Calculated properties

Formula & Symmetry & System & Theory & Electronic density of states near the Fermi level (within about 0.2 eV) [states/eV per atom] \\
\hline
Ti$_4$Al$_2$CN & P$\bar{3}$m1 & - & DFT-LDA & 0.451 \\
TiMoCo & Ima2 & (010) surface, 5.8 Å film & DFT (PBEsol) & 1.533 \\